First-principles data

Q: What does WC give for PbSn (R-3m) (started as R3m)?
A: The E_form is 0.1 eV/atom.

Q: What does PET-OMAD-S (machine-learned potential) give for orthorhombic Sn₄C₃Ge (Amm2)?
A: The E_form is 0.8 eV/atom.

Task: estimate the MACE-MPA-0 (machine-learned potential) result for B2 RhMn.
Answer: E_form -0.2 eV/atom

Q: What does PW91 give for BaBi3 (Pm-3m)?
A: The E_form is -0.5 eV/atom.

Task: estimate the MACE-MPA-0 (machine-learned potential) result for trigonal InGa₂BAs₄ (P3m1).
Answer: E_form 0.0 eV/atom

Q: What does DFT-PBE give for Pb3Mg3Sb2WO14 (P321)?
A: The E_form is -1.8 eV/atom.

Task: estimate the MACE-MPA-0 (machine-learned potential) result for monoclinic ZrNbNO₃ (P2₁).
Answer: E_form -2.6 eV/atom

Task: estimate the DFT-r2SCAN result for orthorhombic VNbO₄ (Cmmm) (remark: doubtful: it includes the strain energy of another functional's geometry).
Answer: E_form -2.7 eV/atom

Task: estimate the DFT-PBEsol result for tetragonal WCrO₆ (P4cc).
Answer: E_form -1.8 eV/atom

Q: What does rVV10 give for trigonal Al₃B₃N₄As₂ (P3m1) (remark: doubtful: it includes the strain energy of another functional's geometry)?
A: The E_form is -0.1 eV/atom.

Q: What does LAK give for orthorhombic PbSi₃O₈ (Cmmm) (remark: doubtful: it includes the strain energy of another functional's geometry)?
A: The E_form is -2.2 eV/atom.

Q: What does PET-OMat-S (machine-learned potential) give for hexagonal VFeGe (P6̄2m)?
A: The E_form is -0.2 eV/atom.

Task: estimate the DFT-PBE result for CrB-type YGe (Cmcm).
Answer: E_form -0.9 eV/atom

Task: estimate the DFT-PBE result for cubic Sr₃Cd (Fm3̄m).
Answer: E_form 0.0 eV/atom

Q: What does AM05 give for tetragonal InYAs₂N₄ (P4̄m2) (remark: doubtful: it includes the strain energy of another functional's geometry)?
A: The E_form is -0.2 eV/atom.

Task: estimate the DFT-PBE result for rhombohedral Ge₅SiN₈ (R3̄m) (remark: doubtful: it includes the strain energy of another functional's geometry).
Answer: E_form -0.2 eV/atom